Ga₃AlN₂As₂ (No. 115)
functional: GGA-PBEsol
atomic volume: 15.9 Å³ per atom

BaSrTi₂O₆ (BST50) (No. 225)
functional: GGA-PBE
calculated Eg: 1.75 eV
experimental value: Ba0.5Sr0.5TiO3 (alloy, Pm-3m): optical gap 3.05 eV (film, spin-coated at 5500 rpm on Si(100), annealed 850 C, reflectance Tauc plot)